r2SCAN gives V3FeN in Cmcm a calculated energy band gap of 0.00 eV.